Calculated properties

At the LAK on r2SCAN geometries level, an In atom (bonded to 5 O; 3.49 Å from the defect) at interstitial H (charge -1; as a hydroxyl; nearest metals Zn at 2.6 Å, Zn at 2.7 Å, In at 2.7 Å, Ga at 3.1 Å and Ga at 3.3 Å) in amorphous InGaZnO4 (remark: such values missed their lab check, which had only other elements; a learned potential made the glass; metals trap two of the electrons, and in HSE06 such forms are almost never as stable as charge +1; includes a lasting rearrangement of the glass) shows a ¹¹⁵In C_Q of -228 MHz.